Simulation summary

HSE predicts that matlockite-type BaClF has a computed direct gap Eg^dir of 6.83 eV.

r²SCAN gives Na₂Fe(SO₄)₂ (P1̄, no. 2) a computed direct gap Eg^dir of 1.09 eV.

HSE gives PdTeCl2 (P-1) a computed direct gap Eg^dir of 1.84 eV.

HSE gives W₃Si₆C₆N₁₄ (P6̄2m, no. 189) a computed direct gap Eg^dir of 1.57 eV.